First-principles data

Q: What does TASK on r2SCAN+rVV10 geometries give for a wurtzite-type Al<sub>0.67</sub>Sc<sub>0.33</sub>N(0001) capacitor with Ti-terminated TiN(111) electrodes at zero bias (N = 8 cation planes, zigzag-chain ordered alloy, rock-salt TiN electrodes strained to the film, abrupt, single domain, Ta monolayer in place of the first-plane electrode metal at the top interface, polarization pointing away from the bottom interface) (remark: the same calculation in HSE06 missed its lab check; the electrode is strained by up to 5.6%)?
A: The electron barrier Φ<sub>e</sub> at the interface with negative bound polarization charge is 0.92 eV, the n-type SBH (polarization into the interface) is 1.87 eV, the hole injection barrier at the electrode from which the polarization points away is 3.09 eV and the φ<sub>Bp</sub> at the interface where P points from the film into the electrode is 2.14 eV.

Q: What does r2SCAN+rVV10 give for a short-circuited Ir(111)/Hf<sub>0.5</sub>Zr<sub>0.5</sub>O<sub>2</sub>(111)/Ir(111) capacitor with the film in the ferroelectric Pca2_1 phase (6 cation planes thick, ordered alloy, fcc Ir strained to fit the film, abrupt single-domain model, polarization counted from cubic fluorite, with 1/2 N added for each outermost cation at its top interface, polarized toward the top interface) (remark: the same calculation in HSE06 missed its lab check)?
A: The electron barrier Φ<sub>e</sub> at the interface with negative bound polarization charge is 2.15 eV, the n-type SBH (polarization into the interface) is 2.30 eV, the hole injection barrier at the electrode from which the polarization points away is 2.44 eV and the φ<sub>Bp</sub> at the interface where P points from the film into the electrode is 2.30 eV.

Task: estimate the HSE06 band edges on the r2SCAN+rVV10 line-up result for a short-circuited Pt(111)/Hf<sub>0.5</sub>Zr<sub>0.5</sub>O<sub>2</sub>(111)/Pt(111) capacitor with the film in the ferroelectric Pca2_1 phase (6 cation planes thick, ordered alloy, fcc Pt strained to fit the film, abrupt single-domain model, polarization counted from cubic fluorite, with Si in place of all the outermost cations at its top interface, polarized toward the top interface) (remark: this method missed its lab check; an electrode reconstructed; rough, as the potential in the film isn't linear).
Answer: electron barrier Φ<sub>e</sub> at the interface with negative bound polarization charge 2.64 eV, n-type SBH (polarization into the interface) 2.25 eV, hole injection barrier at the electrode from which the polarization points away 3.05 eV and φ<sub>Bp</sub> at the interface where P points from the film into the electrode 3.44 eV

Q: What does HSE06 band edges on the r2SCAN+rVV10 line-up give for a shorted capacitor of wurtzite Ga0.67Sc0.33N (0001) between Zr-ended ZrB2(0001) electrodes (8 cation planes thick, ordered alloy with zigzag chains of the rarer cation, AlB2-type ZrB2 strained to fit the film, single domain) (remark: this method missed its lab check; an interface reacted; carriers spilled into the film in r2SCAN+rVV10, so barriers and fields reflect a pinned band edge, not the interface)?
A: The electron barrier Φ<sub>e</sub> at the interface with negative bound polarization charge is 0.04 eV, the n-type SBH (polarization into the interface) is 2.04 eV, the hole injection barrier at the electrode from which the polarization points away is 4.28 eV and the φ<sub>Bp</sub> at the interface where P points from the film into the electrode is 2.28 eV.

Q: What does HSE06 band edges on the r2SCAN+rVV10 line-up give for a shorted capacitor of tetragonal (P4mm) BaTiO3 (001) between VN(001) electrodes (16 cation planes thick, ending in TiO2 below and BaO above, rock-salt VN strained to fit the film, abrupt single-domain model, polarized toward the top interface) (remark: this method missed its lab check; carriers spilled into the film in r2SCAN+rVV10, so barriers and fields reflect a pinned band edge, not the interface)?
A: The electron barrier Φ<sub>e</sub> at the interface with negative bound polarization charge is 0.24 eV, the n-type SBH (polarization into the interface) is 0.33 eV, the hole injection barrier at the electrode from which the polarization points away is 3.09 eV and the φ<sub>Bp</sub> at the interface where P points from the film into the electrode is 3.00 eV.

Task: estimate the spin-polarized r2SCAN+rVV10 on geometries relaxed without spin result for a short-circuited stack of SrO-ended SrRuO<sub>3</sub>(001) bottom electrode, tetragonal P4mm BaTiO<sub>3</sub> (001) film and SrO-ended SrVO<sub>3</sub>(001) top electrode (17 cation planes thick, ending in TiO2, cubic perovskite SrRuO3 and cubic perovskite SrVO3 strained to fit the film, abrupt single-domain model, polarized away from the top interface) (remark: the same calculation in HSE06 missed its lab check; sensitive to spin; a band edge is near the Fermi level in r2SCAN+rVV10, so carriers may spill into the film).
Answer: electron barrier Φ<sub>e</sub> at the interface with negative bound polarization charge 0.59 eV, n-type SBH (polarization into the interface) 0.06 eV, hole injection barrier at the electrode from which the polarization points away 1.63 eV and φ<sub>Bp</sub> at the interface where P points from the film into the electrode 2.16 eV

Q: What does TASK on r2SCAN+rVV10 geometries give for a short-circuited TiN(111)/HfO<sub>2</sub>(001)/TiN(111) capacitor with a polar Pca2_1 film and Ti-terminated electrodes (8 cation planes thick, rock-salt TiN strained to fit the film, abrupt single-domain model, polarization counted from cubic fluorite, with 1/2 O added and 1/2 H added for each outermost cation at its top interface, polarized away from the top interface) (remark: the same calculation in HSE06 missed its lab check)?
A: The electron barrier Φ<sub>e</sub> at the interface with negative bound polarization charge is 1.50 eV, the n-type SBH (polarization into the interface) is 1.63 eV, the hole injection barrier at the electrode from which the polarization points away is 4.35 eV and the φ<sub>Bp</sub> at the interface where P points from the film into the electrode is 4.22 eV.

Task: estimate the PBEsol on r2SCAN+rVV10 geometries result for a short-circuited RuO<sub>2</sub>(100)/Hf<sub>0.5</sub>Zr<sub>0.5</sub>O<sub>2</sub>(001)/RuO<sub>2</sub>(100) capacitor with a polar Pca2_1 film and O-terminated electrodes (8 cation planes thick, ordered alloy, rutile RuO2 strained to fit the film, abrupt single-domain model, polarization counted from cubic fluorite, with 1/2 O added for each outermost cation at its top interface, polarized toward the top interface) (remark: the same calculation in HSE06 missed its lab check).
Answer: electron barrier Φ<sub>e</sub> at the interface with negative bound polarization charge 3.13 eV, n-type SBH (polarization into the interface) 3.58 eV, hole injection barrier at the electrode from which the polarization points away 0.95 eV and φ<sub>Bp</sub> at the interface where P points from the film into the electrode 0.50 eV

Q: What does r2SCAN+rVV10 give for a short-circuited Mo(110)/Hf<sub>0.5</sub>Zr<sub>0.5</sub>O<sub>2</sub>(001)/Mo(110) capacitor with a polar Pca2_1 film (8 cation planes thick, ordered alloy, bcc Mo strained to fit the film, single domain, polarization counted from cubic fluorite, with In in place of all the outermost cations and 1/2 O removed for each outermost cation at its top interface, polarized toward the top interface) (remark: the same calculation in HSE06 missed its lab check; an interface reacted)?
A: The electron barrier Φ<sub>e</sub> at the interface with negative bound polarization charge is 1.71 eV, the n-type SBH (polarization into the interface) is 2.27 eV, the hole injection barrier at the electrode from which the polarization points away is 2.91 eV and the φ<sub>Bp</sub> at the interface where P points from the film into the electrode is 2.35 eV.

Task: estimate the LDA on r2SCAN+rVV10 geometries result for a metal-ferroelectric-metal stack of (001)-oriented P4mm BaTiO<sub>3</sub> and Pt(001) electrodes at zero bias (17 cation planes thick, ending in TiO2, fcc Pt strained to fit the film, abrupt single-domain model, with Nb in place of all the outermost cations at its top interface, polarized toward the top interface, reached by spontaneous reversal from the opposite polarity) (remark: the same calculation in HSE06 missed its lab check; a band edge may be pinned at the Fermi level).
Answer: electron barrier Φ<sub>e</sub> at the interface with negative bound polarization charge 0.28 eV, n-type SBH (polarization into the interface) 0.43 eV, hole injection barrier at the electrode from which the polarization points away 1.50 eV and φ<sub>Bp</sub> at the interface where P points from the film into the electrode 1.36 eV

Q: What does PBEsol on r2SCAN+rVV10 geometries give for a short-circuited metal-ferroelectric-metal capacitor with (001)-oriented Pca21 Hf<sub>0.5</sub>Zr<sub>0.5</sub>O<sub>2</sub> and RuAl(110) electrodes (thickness 8 cation planes, ordered alloy, CsCl-structured RuAl at the film's in-plane lattice, abrupt single-domain model, polarization from the cubic fluorite reference, 1/2 F per outermost cation added at the top interface, P pointing down, away from the top interface) (remark: the same calculation in HSE06 missed its lab check)?
A: The electron barrier Φ<sub>e</sub> at the interface with negative bound polarization charge is 1.32 eV, the n-type SBH (polarization into the interface) is 1.48 eV, the hole injection barrier at the electrode from which the polarization points away is 2.72 eV and the φ<sub>Bp</sub> at the interface where P points from the film into the electrode is 2.57 eV.

Q: What does r2SCAN+rVV10 give for a shorted capacitor of polar (Pca21) ZrO2 (001) between C-ended TaC(111) electrodes (8 cation planes thick, rock-salt TaC strained to fit the film, abrupt single-domain model, polarization counted from cubic fluorite) (remark: the same calculation in HSE06 missed its lab check; an electrode reconstructed)?
A: The n-type SBH (polarization into the interface) is 2.27 eV and the φ<sub>Bp</sub> at the interface where P points from the film into the electrode is 2.19 eV.

Q: What does PBEsol with a finer k-mesh on r2SCAN+rVV10 geometries give for a short-circuited W(110)/HfO<sub>2</sub>(001)/W(110) capacitor with a polar Pca2_1 film (8 cation planes thick, bcc W strained to fit the film, abrupt single-domain model, polarization counted from cubic fluorite, with 1/2 O removed and 1/2 N added for each outermost cation at its top interface, polarized away from the top interface) (remark: the same calculation in HSE06 missed its lab check)?
A: The electron barrier Φ<sub>e</sub> at the interface with negative bound polarization charge is 1.50 eV, the n-type SBH (polarization into the interface) is 2.01 eV, the hole injection barrier at the electrode from which the polarization points away is 2.91 eV and the φ<sub>Bp</sub> at the interface where P points from the film into the electrode is 2.40 eV.

Q: What does PBEsol on r2SCAN+rVV10 geometries give for a short-circuited Mo(110)/ZrO<sub>2</sub>(001)/Mo(110) capacitor with a polar Pca2_1 film (8 cation planes thick, bcc Mo strained to fit the film, abrupt single-domain model, polarization counted from cubic fluorite, with 1/2 O removed for each outermost cation at its top interface, polarized away from the top interface) (remark: the same calculation in HSE06 missed its lab check)?
A: The electron barrier Φ<sub>e</sub> at the interface with negative bound polarization charge is 1.12 eV, the n-type SBH (polarization into the interface) is 1.18 eV, the hole injection barrier at the electrode from which the polarization points away is 2.73 eV and the φ<sub>Bp</sub> at the interface where P points from the film into the electrode is 2.67 eV.

Task: estimate the HSE06 band edges on the r2SCAN+rVV10 line-up result for a shorted capacitor of polar (Pca21) Hf0.5Zr0.5O2 (001) between Ta-ended TaN(111) electrodes (8 cation planes thick, ordered alloy, rock-salt TaN strained to fit the film, abrupt single-domain model, polarization counted from cubic fluorite, with 1 O added for each outermost cation at its top interface, polarized away from the top interface) (remark: this method missed its lab check).
Answer: electron barrier Φ<sub>e</sub> at the interface with negative bound polarization charge 1.31 eV, n-type SBH (polarization into the interface) 2.23 eV, hole injection barrier at the electrode from which the polarization points away 4.48 eV and φ<sub>Bp</sub> at the interface where P points from the film into the electrode 3.56 eV

Task: estimate the PBEsol with a finer k-mesh on r2SCAN+rVV10 geometries result for the NiSi<sub>2</sub>(001)/Pca2_1-ZrO<sub>2</sub>(001)/NiSi<sub>2</sub>(001) junction in short circuit with Ni termination of both electrodes (monodomain ferroelectric 8 cation layers thick, NiSi<sub>2</sub> (CaF2 structure) constrained to its in-plane lattice, abrupt interfaces, polarization with respect to Fm-3m fluorite) (remark: the same calculation in HSE06 missed its lab check; the electrode is strained by up to 5.8%).
Answer: n-type SBH (polarization into the interface) 2.42 eV and φ<sub>Bp</sub> at the interface where P points from the film into the electrode 1.40 eV